DFT results

* Ir3Cu [P4/mmm]: r²SCAN calculated density 19.53 g/cm³, average nearest-neighbor distance 2.653 angstrom, lattice parameter a 2.719 angstrom, unit-cell edge length c 7.365 angstrom, ⟨d⟩ from the Cu site to its 12 NNs 2.668 angstrom
* NbFeIr6 [P-6m2]: GGA-PBEsol (remark: not the ground state) net spin moment 0.33 Bohr magnetons per atom
* Al4BAs3Sb2 [R3m]: r²SCAN lowest zone-center optical phonon frequency (negative if imaginary) 43.68 cm⁻¹
* Al2SiTe [I-42d]: GGA-PBEsol V/N 26.2 Å3/atom